Within DD-RSH-CAM, a rhenium-on-magnesium substitution in CdMg$_{3}$Te$_{4}$ [P$\bar{4}$3m, No. 215] (alloy with ordered site occupancies) is found to have a distance from the Re atom to its nearest neighbour, Te (charge +3) of 2.55 Å, a displacement of the Re atom from the lattice site (charge +3) of 0.02 Å, a distance from the Re atom to its nearest neighbour, Te (charge +2) of 2.61 Å, a displacement of the Re atom from the lattice site (charge +2) of 0.09 Å, a distance from the Re atom to its nearest neighbour, Te (charge +1) of 2.69 Å and a displacement of the Re atom from the lattice site (charge +1) of 0.01 Å.